Computed values

| compound | symmetry | functional | result |
|---|---|---|---|
| monoclinic La₃InGa₃ | C2/m | r²SCAN | product of resistivity and electron mean free path along the least favourable axis 65.8 ×10⁻¹⁶ Ω m²; transport spin polarization Pt 24 % |
| tetragonal MoZn₅Al₈ | I4̄m2 | r²SCAN | product of resistivity and electron mean free path along the least favourable axis 25.4 ×10⁻¹⁶ Ω m² |
| BiTeSe4 | P2/m | r2SCAN+rVV10 | product of resistivity and electron mean free path along the least favourable axis 29.8 ×10⁻¹⁶ Ω m² |
| tetragonal Mg₉In₄ | I4/m | r²SCAN | product of resistivity and electron mean free path along the least favourable axis 12.8 ×10⁻¹⁶ Ω m² |
| Y4AgS2 | Cmcm | r²SCAN | product of resistivity and electron mean free path along the least favourable axis 50.3 ×10⁻¹⁶ Ω m² |
| ScPt2Cu | Pmmm | r²SCAN | product of resistivity and electron mean free path along the least favourable axis 22.2 ×10⁻¹⁶ Ω m² |
| tetragonal Mg₂PdIn | P4/mmm | r²SCAN | product of resistivity and electron mean free path along the least favourable axis 13.1 ×10⁻¹⁶ Ω m² |
| trigonal Sr₆RhPt₂ | P3̄1m | r²SCAN | product of resistivity and electron mean free path along the least favourable axis 38.1 ×10⁻¹⁶ Ω m² |
| orthorhombic RhCu₅ | Cmmm | r²SCAN | product of resistivity and electron mean free path along the least favourable axis 14.4 ×10⁻¹⁶ Ω m² |
| rhombohedral BaPtAg₂ | R3m | r²SCAN | product of resistivity and electron mean free path along the least favourable axis 40.5 ×10⁻¹⁶ Ω m² |
| Ag2ZrSn | P4/mmm | r²SCAN | product of resistivity and electron mean free path along the least favourable axis 35.5 ×10⁻¹⁶ Ω m² |
| CuAuO2 | R-3m | r²SCAN | product of resistivity and electron mean free path along the least favourable axis 134 ×10⁻¹⁶ Ω m² |
| tetragonal Ho₂InGe₂ | P4/mbm | r²SCAN | product of resistivity and electron mean free path along the least favourable axis 21.5 ×10⁻¹⁶ Ω m² |
| Ti6FeAs2 | P-62m | r²SCAN | product of resistivity and electron mean free path along the least favourable axis 65.4 ×10⁻¹⁶ Ω m² |
| monoclinic Cr₂VTe₄ | Cm | r²SCAN | product of resistivity and electron mean free path along the least favourable axis 78.0 ×10⁻¹⁶ Ω m²; transport spin polarization Pt 93 % |
| tetragonal La₂NiIr₄P₃ | P4̄m2 | r²SCAN | product of resistivity and electron mean free path along the least favourable axis 60.0 ×10⁻¹⁶ Ω m²; transport spin polarization Pt 43 % |